Crystal	System	Method	Remark	Isotropic ¹¹B hyperfine coupling constant [MHz]	Dipolar hyperfine coupling T of ¹¹B (A∥ = a_iso + 2T) [MHz]
c-boron nitride	missing nitrogen atom, charge +2, spin 1/2, about Td symmetry, nucleus: B with 4 N at 1.55 to 1.57 Å, 2.57 Å from the atom with the most spin, mean of 12 alike	HSE06	in a test radical the isotropic part was over 25% off the all-electron value	2.51	0.67